Computed values

Q: What does DFT (r2SCAN) give for Ca replacing Ir at the coherent twin interface with (111) twin plane in cubic Ir in Fm-3m (remark: not checked against measurements; the reference site may not be converged)?
A: The segregation energy (on the site nearest the fault plane, negative if bound) is -0.156 eV and the segregation energy (on the lowest site near the fault, negative if bound) is -0.172 eV.

Q: What does transition-state theory on r2SCAN+rVV10 give for the reaction [C2H3O2]* + MoCl5 → Cl* + [C2H3O2]MoCl4 at a full inhibitor layer of acetic acid (bound by AcOH + OH* → C2H3O2* + H2O; 3.4 per nm²) on amorphous SiO₂ with 4.1×10¹⁴ OH/cm² (at a gas pressure of 10 Pa, in a 1.45 nm² simulation cell) (remark: not checked against measurements; one patch of a glass that a learned potential made; the slab has a lower form; with estimated vibrations)?
A: The Arrhenius activation energy of desorption of the gaseous product (400 °C) is 0.76 eV, the log10 of the prefactor of desorption of the gaseous product in s⁻¹ (400 °C) is 18.5 and the log10 of the rate constant of desorption of the gaseous product in s⁻¹ (400 °C) is 12.8.

Task: estimate the r2SCAN+rVV10 result for AlN(0001), with NH2 on three in four of the top Al atoms and NH3 on the rest, after replacing 3.0 NH2 per nm² by F (1.00 nm² cell) (remark: the polar slab has an unscreened field).
Answer: highest occupied level of the slab's upper half (relative to vacuum) -5.38 eV and lowest unoccupied level of the slab's upper half (relative to vacuum) -1.10 eV

Task: estimate the r2SCAN+rVV10//rev-vdW-DF2 result for CH₂C(CH)C(CH₂)CH₂/RuAl(100) (Al-terminated) (remark: the same calculation in rev-vdW-DF2 missed its lab check).
Answer: formation energy (against CH4(g) and H2(g)) 6.90 eV

Q: What does LC-ωPBE-D3(BJ)/SMD//B3LYP-D4 give for Si–O bond cleavage in Si(OSiH₃)₂(NH₂)-OSiH₃ (silicon oxynitride cluster model) via acid hydrolysis with H₃O⁺ in water (3 additional explicit H₂O, etchant at 1 mol L⁻¹, associative reaction path) (remark: this method missed its lab check)?
A: The Gibbs energy barrier at 25 °C (largest rise from the reactants or any minimum reached first) is 29.5 kJ/mol and the log10 of the Eyring rate per bond in s⁻¹ (25 °C, 1 mol/L of etchant) is 7.6.

Q: What does hybrid DFT (HSE06) give for a fluorine dopant on an oxygen site in quartz-type GeO₂ (charge 0, spin 1/2, about C1 symmetry, nucleus: O with 2 Ge at 1.75 Å, 3.33 Å from the atom with the most spin) (remark: this charge is never the stable one)?
A: The net p spin on the atom (in its PAW sphere) is 0.002 electrons.

Task: estimate the r2SCAN ΔSCF on r2SCAN+rVV10 geometries result for a Hf atom (bonded to 4 Cl, and to 2 O of the surface) of intact adsorbed HfCl4 on (2×1)-reconstructed Si(100) surface with one Si–OH and one Si–H per dimer, all Si–OH on the same side of the row (adsorbate coverage of 0.85 per nm²) (remark: not checked against measurements; less sure, as electrons probably drifted into a level that the hole pulls down; less sure for a transition metal in a compound).
Answer: core-level Hf 4f7/2 binding-energy shift (relative to Hf bonded to 4 Cl in gaseous HfCl4) -2.53 eV and final-state (screening) part of the Hf 4f7/2 shift (relative to Hf bonded to 4 Cl in gaseous HfCl4) -1.40 eV

Q: What does PBE0-D3(BJ) give for the gas-phase reaction Si(NEtMe)4 → Si(NEtMe)3 + NEtMe?
A: The Si-N distance to the leaving ligand in the reactant is 1.723 Å, the total Wiberg-Mayer bond order to the leaving ligand is 0.81, the relaxed force constant of the bond that breaks is 408 N/m, the Bader charge on the leaving ligand in the reactant is -0.79 e and the electronic dissociation energy to unrelaxed fragments is 422 kJ/mol.

Task: estimate the ωB97M-V//r2SCAN+rVV10 result for the reaction MoOCl3* + H2 → MoHOCl2* + HCl on a-Al₂O₃ (7.2 OH/nm²) bearing O-MoOCl₃* from O-H* + MoOCl₄ → O-MoOCl₃* + HCl (supercell area of 1.11 nm²) (remark: not checked against measurements; one patch of a glass that a learned potential made; the slab has a lower form).
Answer: activation barrier (from the adsorbed state) 1.12 eV, transition-state energy (relative to the separated reactants) 0.97 eV, reaction energy (from the separated reactants to the adsorbed products) 0.52 eV, reaction energy (from the separated reactants to the separated products) 0.74 eV and desorption energy of the gaseous product 0.22 eV

Task: estimate the r2SCAN-D4//ωB97X-D3(BJ) result for the dipolar dissociation (DD) channel e⁻ + SnF(OH) → [OH]⁻ + [SnF]⁺ + e⁻ (gas phase) (remark: not checked against measurements).
Answer: thermochemical threshold energy at 0 K 9.80 eV

Q: What does DFT (r2SCAN) give for wurtzite GaN with Zn on 25% of the cation sites and Hf on 25% of the cation sites (stress-free, one quasi-random Ga24Zn12Hf12N48 cell) (remark: not checked against measurements)?
A: The lattice constant a is 3.311 Å and the lattice constant c is 5.229 Å.

Q: What does harmonic transition-state theory on optB88-vdW//rev-vdW-DF2 give for cyclo[C(CH)CCCHCH]* → CHC(C)CHCHC* on Si-terminated NiSi₂(111) (remark: the same calculation in rev-vdW-DF2 missed its lab check on barriers; the saddle has no imaginary mode on a rigid slab)?
A: The log10 of the forward rate constant in s⁻¹ (200 °C) is -4.7, the log10 of the forward rate constant in s⁻¹ (300 °C) is -1.5 and the log10 of the forward rate constant in s⁻¹ (400 °C) is 0.7.

Task: estimate the DFT (r2SCAN) result for an O atom (bonded to 2 Ga and 2 Zn; 3.86 Å from the defect) at an O vacancy holding one H (charge +1; as H on metal; the missing O was bonded to 1 In, 2 Ga and 1 Zn; nearest metals Ga at 1.8 Å, Zn at 2.1 Å, In at 2.3 Å, Ga at 2.3 Å and Ga at 3.4 Å) in amorphous-phase InGaZnO₄ (remark: such values missed their lab check; a learned potential made the glass).
Answer: quadrupole coupling C_Q of ¹⁷O -3.67 MHz and field-gradient asymmetry η 0.56

Q: What does DFT (r2SCAN) give for a-Al₂O₃/a-InGa₃Zn₂O₈ interface with a nearby oxygen vacancy (z = 0.7 Å into a-Al₂O₃ (z = 0 at interface 1), bonding neighbors: 3 Al) (remark: one site in one model; shallow levels aren't counted; a lower structure may be missing)?
A: The stable charge across the gap of amorphous InGa3Zn2O8 is 2 e.

Task: estimate the HSE06 (relaxed in HSE06) result for interstitial O in amorphous In-Zn oxide (In:Zn = 1:5) (at a site where it rests at charge 0 as a peroxide ion, with O bonded to In at 2.19 Å, Zn at 2.32 Å, and O bonded to Zn at 1.99 Å, Zn at 2.02 Å, In at 2.34 Å) (remark: a learned potential made the glass; not checked against measurements, and a related check on crystals missed; one site in one model; includes a lasting rearrangement of the glass).
Answer: transition level below conduction band (0/-1) 0.99 eV, transition level above valence band (0/-2) 1.03 eV and transition level above valence band (0/-1) 1.08 eV

Task: estimate the HISS result for Zn on Si's site in β-Si3N4 in P63/m (net spin 2 μB at charge 0 and 1 μB at charge -1) (remark: this method missed its lab check).
Answer: transition level above valence band (0/-1) 1.09 eV and transition level below conduction band (0/-1) 5.53 eV

Task: estimate the r2SCAN molecular dynamics result for the recoil ejection of Al from the surface of bare Al(111) (kick 25° from the outward normal at a random open azimuth to the Al atom, which has 9 Al-Al bonds to the surface and is outermost, 0.83 nm² cell at 0 K, one trajectory after a recoil of 5.38 eV).
Answer: force pulling the Al back (at 10.12 fs) 0.68 eV/Å, force pulling the Al back (at 19.36 fs) 0.56 eV/Å, force pulling the Al back (at 29.1 fs) 0.70 eV/Å, force pulling the Al back (at 39.37 fs) 0.96 eV/Å, force pulling the Al back (at 50.34 fs) 1.14 eV/Å and force pulling the Al back (at 62.27 fs) 1.17 eV/Å

Q: What does hybrid DFT (HSE06) give for a tungsten dopant on a silicon site in 4H-SiC in P6₃mc (4H polytype, charge 0, spin 1, on the quasi-cubic site of Si, about C3v symmetry, nucleus: C with 4 Si at 1.88 to 1.89 Å, 4.88 Å from the atom with the most spin, mean of 3 alike)?
A: The isotropic ¹³C hyperfine coupling a is 2.04 MHz, the axial ¹³C hyperfine coupling b (A∥ = a + 2b) is 0.36 MHz, the net spin on the atom (in its Voronoi cell) is 0.005 electrons, the net s spin on the atom (in its PAW sphere) is 0.001 electrons and the net p spin on the atom (in its PAW sphere) is 0.002 electrons.

Task: estimate the DFT (r2SCAN) result for cubic W in Im-3m (compressed along the [110] axis, cell otherwise free to relax).
Answer: volume change (at 0.8% compressive strain) -0.3 %, volume change (at 2% compressive strain) -0.8 %, volume change (at 4% compressive strain) -1.5 %, volume change (at 6% compressive strain) -2.1 %, volume change (at 8% compressive strain) -2.5 % and volume change (at 10% compressive strain) -2.6 %

Q: What does PBEsol + Boltzmann transport with a constant mean free path give for B2 ScAl in Pm-3m (r2SCAN structure) (remark: the same calculation in r2SCAN missed its lab check)?
A: The ordinary weak-field Hall coefficient at 295 K (negative if electron-like) is -0.888 ×10⁻¹⁰ m³/C.

Q: What does HSE06 on r2SCAN geometries give for an O atom (bonded to 2 In and 2 Zn; 2.94 Å from the defect) at an O vacancy holding two H (charge +2; as one H on metal and a hydroxyl; the missing O was bonded to 2 In and 2 Zn; nearest metals Zn at 1.9 Å, In at 2.2 Å, In at 2.2 Å, Zn at 2.6 Å and Zn at 3.5 Å) in amorphous mixed oxide of indium, gallium and zinc in the atomic proportions 2:1:1 (remark: such values missed their lab check; a learned potential made the glass)?
A: The quadrupole coupling C_Q of ¹⁷O is -2.36 MHz.

Q: What does PBE0-D3(BJ)//ωB97X-D3(BJ) give for the gas-phase ion-pair formation e⁻ + InMe3(OH2) → InMe2(OH2)⁺ + CH3⁻ + e⁻ (remark: not checked against measurements)?
A: The thermochemical threshold energy at 0 K is 7.90 eV.

Task: estimate the DFT (r2SCAN) result for carbon on nitrogen's site in a stack of monoclinic HfO₂(010) sandwiched between TiN(001) electrodes with 3.7 more oxygen atoms per nm² (at interface 1, in the electrode monolayer next to the oxide, with 5 Ti–defect bonds, 9.4×10¹³ cm⁻²) (remark: one site in one model; not checked against measurements).
Answer: formation energy at the electrode's Fermi level (against graphite and N2 molecules) 2.21 eV

Q: What does transition-state theory on rev-vdW-DF2//r2SCAN+rVV10 give for the reaction C4H12NOSi* + H2O → C4H13NOSi + OH* at a full inhibitor layer of bis(dimethylamino)dimethylsilane (bound by SiMe2(NMe2)2 + H* → SiC4H12N* + C2H7N; 2.0 per nm²) on amorphous TiO₂ with 4.1×10¹⁴ OH/cm² (at a gas pressure of 10 Pa, in a 1.46 nm² simulation cell) (remark: r2SCAN+rVV10 missed its lab check on layers' densities and losses; a higher saddle may lie on the way; one patch of a glass that a learned potential made; the loss may only thin the layer)?
A: The log10 of the net rate per site in s⁻¹, ignoring competing reactions (150 °C) is -5.2, the log10 of the net rate per site in s⁻¹, ignoring competing reactions (250 °C) is -4.2, the log10 of the net rate per site in s⁻¹, ignoring competing reactions (350 °C) is -3.5 and the log10 of the net rate per site in s⁻¹, ignoring competing reactions (450 °C) is -3.0.